First-principles data

r2SCAN+rVV10 run on intermetallic Rb4HgBi2 in R-3m, #166 finished: effective mass of electrons = 0.23 m_0
DFT (r2SCAN) run on BaCa2AgF8 (barium calcium silver fluoride) in P-1, #2 finished: effective mass of electrons = 20.00 m_0
r2SCAN+rVV10 run on C21H21NO in P1 finished: effective mass of electrons = 6.20 m_0
r2SCAN+rVV10 run on C16H13N3S in P-1, #2 finished: effective mass of electrons = 5.10 m_0
DFT (r2SCAN) run on LaAg3S3 (lanthanum silver sulfide) in R-3, #148 finished: effective mass of electrons = 0.30 m_0
r2SCAN+rVV10 run on ordered Cs0.4Rb0.6H in C2/m, #12 finished: effective mass of electrons = 0.55 m_0
r2SCAN+rVV10 run on La4AsP2N in Cmcm, #63 finished: effective mass of electrons = 0.33 m_0
r2SCAN+rVV10 run on AsI3 in P-31m finished: effective mass of electrons = 0.77 m_0